First-principles data

Formula & Symmetry & Case & Method & Remark & Result & experiment \\
\hline
KLuW2O8 & C2/c & neutral Lu vacancy, 48-atom cell & TM & - & cell spin magnetic moment 3 μ_B; maximum site-projected spin moment 0.554 μ_B & - \\
Sc$_5$NO$_5$ & C2/m & (100) slab, 14.0 Å thick film & r²SCAN & - & density of states within about 0.2 eV of the Fermi energy 0.373 states/eV per atom & - \\
wurtzite zinc sulfide & P6$_3$mc & substitutional Bi impurity at the Zn site, on 1 of 18 sublattice sites & HSE & - & calculated largest gap near E$_F$ 2.157 eV; calculated HOMO-LUMO energy gap ΔE$_{HL}$ 0.000 eV; cell spin magnetic moment 1 μ_B; maximum site-projected spin moment 0.264 μ_B & undoped ZnS (2H, P63mc): band gap = 3.91 eV (2 K, gap at Gamma) \\
MgPbSnS$_3$ & P3m1 & (11-20) slab, 9.9 Å thick film & HSE & - & conduction band minimum below the vacuum level 3.37 eV & - \\
Mg$_3$La$_4$Y & P4/mmm & (110) slab, 13.6 Å thick film & HSE & - & density of states within about 0.2 eV of the Fermi energy 1.033 states/eV per atom & - \\
RhCo$_2$Al$_4$ & R-3m & (10-11) slab, 10.4 Å thick film & GGA-PBEsol & - & density of states within about 0.2 eV of the Fermi energy 0.567 states/eV per atom; spin polarisation in the vicinity of the Fermi level -6.04 %; maximum site-projected spin moment 0.865 μ_B & - \\
Y$_2$TeS & P6$_3$/mmc & neutral S vacancy, relative to the pure elements, supercell of 32 atoms & TM & doubtful: it includes the strain energy of another functional's geometry & defect formation enthalpy ΔH$_f$ 5.03 eV & - \\
alpha-chromium & - & substitutional Be atom, on 1 of 32 sublattice sites & r²SCAN & doubtful: the cells may be in different spin or electronic states, so their differences needn't come from the stated change & average bond length at the dopant site (8 nearest neighbors) 2.461 angstrom & - \\
Sc2AsPO8 & Amm2 & - & GGA-PBEsol & - & VRH shear modulus G 52.81 GPa; aggregate Young's modulus Y (VRH) 132.1 GPa; highest phonon frequency at q = 0 for the cell used in the calculation 1077 cm^-1; ΔH$_{mix}$ relative to ScPO$_4$ (Cmcm) and ScAsO$_4$ (Cmcm) 6.921 meV atom⁻¹; Poisson's ratio (Voigt–Reuss–Hill average) 0.251; polycrystalline longitudinal sound velocity 6.591 km s⁻¹ & - \\
Sc5S7 & C2/m & O substituting for S (site 4 of 4), 1 in 21 & r²SCAN+D3(BJ)-ATM & - & density of states within about 0.4 eV of the Fermi energy 0.233 states/eV per atom & - \\
TiTa$_2$ & I4/mmm & substitutional Sn impurity at the Ta site, on 1 of 18 sublattice sites & r²SCAN & - & density of states within about 0.4 eV of the Fermi energy 1.365 states/eV per atom & - \\
HfZr3Zn2In5 & Pm & - & r²SCAN & - & average distance between Zr and its 12 nearest neighbours 3.091 angstrom; average distance between Hf and its 12 nearest neighbours 3.047 angstrom & - \\